Simulation summary

low-density a-InGaZnO<sub>4</sub> model with ρ = 4.75 g·cm⁻³, hydroxyl's O at interstitial H (charge -1; with two electrons trapped on metals) by r2SCAN (remark: such values missed their lab check; a learned potential made the glass; some sites may ionize in a larger cell; some sites include a lasting rearrangement of the glass; most sites are probably less stable than at charge +1) -> mean abs(C_Q) of ¹⁷O over 32 sites 6.07 MHz, smallest magnitude of C_Q = e²qQ/h for ¹⁷O among 32 sites 4.14 MHz, ¹⁷O C_Q magnitude (max of 32 sites) 7.80 MHz, SD (1σ) of abs(C_Q) for ¹⁷O over 32 sites 0.83 MHz, ¹⁷O NMR quadrupolar coupling magnitude abs(C_Q), averaged over the 4 sites with 2 O–In and 1 O–Zn bonds each 6.36 MHz, ¹⁷O NMR quadrupolar coupling magnitude abs(C_Q), averaged over the 6 sites with 1 O–In and 1 O–Ga bonds each 6.12 MHz